DFT results

ωB97M-V/SMD//B3LYP-D4 run on aqueous-phase oxidation of the germanium–silicon bond in Ge(SiH3)3-SiH3 (a model cluster for SiGe) using H2O2 as the oxidant along with HCl, +3 explicit H2O, [preassociated etchant] = 1 M, one-step oxidation (remark: this method missed its lab check) finished: electronic energy ΔE of the prereaction complex referenced to the free reactants = -20.5 kJ/mol, electronic energy of the transition state relative to the separated reactants (Ge-O forms, Si-O forms, Ge-Si breaks, O-O breaks and H transfer) = 83.9 kJ/mol, ΔEel(separated reactants → product complex) = -465.0 kJ/mol
ωB97M-V/SMD//B3LYP-D4 with no outer waters run on reaction [Fe(NH2OH)(H2O)5]²⁺ + NH2OH ⇌ [Fe(NH2OH)2(H2O)4]²⁺ + H2O in aqueous solution, ligand, in any protonation state: hydroxylamine (remark: this method missed its lab check; the method's mean absolute error on like measurements is 9.3 log units) finished: common logarithm of the equilibrium binding constant at 25 °C = 2.8, standard free energy of reaction (ΔG°_r, 25 °C) = -15.8 kJ/mol